First-principles data

Crystal & Symmetry & System & Theory & Result \\
\hline
Cs₂B₆H₆ & Fm-3m & - & r2SCAN & maximum phonon wavenumber 2550 1/cm; average phonon frequency 845 1/cm; TD derived from the average phonon frequency 1622 K; largest phonon DOS gap 1426 1/cm; vibrational zero-point energy 157.2 meV/atom; cv at 298 K 0.492 J/g·K \\
Cu2HgSnSe3S & Cm & at 300 K & r2SCAN & frequency ω at which the normalized cumulative κL reaches 50% 21 1/cm; frequency ω at which the normalized cumulative κL reaches 90% 76 1/cm \\
rock-salt sodium bromide & - & at 300 K & r2SCAN+rVV10 & median mean free path Λ of thermal energy carriers 18 nm; median group velocity of heat-carrying phonons 1.8 km/s; median phonon lifetime (heat-carrying modes) 11 ps \\
chromium monogermanide & P2₁3 & - & r2SCAN & mean onsite force constant of the chromium atoms 126 N/m; mean onsite force constant of the germanium atoms 121 N/m \\
RbNa₃Li₁₂Si₄O₁₆ & I4/m & - & r2SCAN & average volume per atom 10.3 Å³ per atom \\
CrVO3 & R3c & - & r2SCAN+U & lattice vibrational free energy at 50 K 75 meV/atom; lattice vibrational free energy at 100 K 74 meV/atom; lattice vibrational free energy at 200 K 69 meV/atom; lattice vibrational free energy at 298 K 58 meV/atom; lattice vibrational free energy at 600 K -12 meV/atom; lattice vibrational free energy at 1000 K -160 meV/atom \\
rock-salt sodium hydride & - & at 300 K & r2SCAN & 50% thermal conductivity accumulation frequency at 100 nm grain size 138 1/cm; 90% thermal conductivity accumulation frequency at 100 nm grain size 188 1/cm \\
Ge₃AsP₂ & C2/m & at 600 K & r2SCAN+rVV10 & median velocity of phonons carrying heat along the worst-conducting direction 0.80 km/s; median relaxation time of heat-carrying phonons along the lowest-κ direction 30 ps \\